Computed values

The (010) surface of Al4AsSb3 (Cm) (10.7 Å film) was studied in DFT (PBEsol), where its mean nearest-neighbour (NN) spacing equals 2.554 angstrom, its extent of the slab's atomic coordinates along the surface normal equals 9.256 angstrom and its closest atom–atom distance equals 2.430 angstrom.
Within DFT (PBEsol), a two-dimensional crystal of Bi3SbTeSe5 is found to have a mean nearest-neighbour (NN) spacing of 2.862 angstrom, a thickness t measured between outermost atomic centres of 7.202 angstrom, a lattice constant a of 4.123 angstrom, a unit cell dimension b of 7.143 angstrom, a Te–neighbour distance averaged over the 3 closest atoms of 3.122 angstrom and a Se–neighbour distance averaged over the 3 closest atoms of 2.881 angstrom.
Within DFT (PBEsol), the (10-10) surface plane of Pt2Si (diplatinum silicide) (P-62m) (22.5 Å slab) is found to have a mean nearest-neighbour (NN) spacing of 2.403 angstrom, an extent of the slab's atomic coordinates along the surface normal of 20.87 angstrom and a closest atom–atom distance of 2.299 angstrom.
Within DFT (PBEsol), the (110) surface of rock-salt SrTe (Fm-3m) (7.0 Å film) is found to have a mean nearest-neighbour (NN) spacing of 3.254 angstrom, an extent of the slab's atomic coordinates along the surface normal of 4.733 angstrom and a closest atom–atom distance of 3.201 angstrom.
Within DFT (PBEsol), the (11-20) surface of alpha-GeTe (R3m) (8.3 Å film) is found to have a mean nearest-neighbour (NN) spacing of 2.771 angstrom, an extent of the slab's atomic coordinates along the surface normal of 6.457 angstrom and a closest atom–atom distance of 2.770 angstrom.
A two-dimensional crystal of HfSSe (P2/m) (number of layers: 3) was studied in PBE+D3(BJ), where its mean nearest-neighbour (NN) spacing equals 2.581 angstrom, its thickness t measured between outermost atomic centres equals 15.19 angstrom and its average spacing between neighboring layers equals 5.969 angstrom.
Within DFT (PBE), the (10-10) surface plane of LiAg (R-3m) (4.2 Å slab) is found to have a mean nearest-neighbour (NN) spacing of 2.750 angstrom, an extent of the slab's atomic coordinates along the surface normal of 3.574 angstrom and a closest atom–atom distance of 2.618 angstrom.
The (10-10) surface plane of Sc2Al (P6_3/mmc) (12.7 Å slab) was studied in DFT (PBE), where its mean nearest-neighbour (NN) spacing equals 2.879 angstrom, its extent of the slab's atomic coordinates along the surface normal equals 11.38 angstrom and its closest atom–atom distance equals 2.727 angstrom.